Q: What does DFT-r2SCAN give for ZrCu₆In₆ (Immm)?
A: The mean atoms-in-molecules (AIM) basin volume for Zr is 17.1 Å3, the mean atoms-in-molecules (AIM) basin volume for Cu is 14.1 Å3 and the mean atoms-in-molecules (AIM) basin volume for In is 19.8 Å3.

Q: What does DFT-r2SCAN give for Li₄RuPdGa₂ (P-4m2)?
A: The imaginary dielectric function ε2 (interband only) at 0.5 eV is 78, the imaginary dielectric function ε2 (interband only) at 0.75 eV is 58, the imaginary dielectric function ε2 (interband only) at 1 eV is 40, the imaginary dielectric function ε2 (interband only) at 1.25 eV is 30, the imaginary dielectric function ε2 (interband only) at 1.5 eV is 21 and the imaginary dielectric function ε2 (interband only) at 2 eV is 14.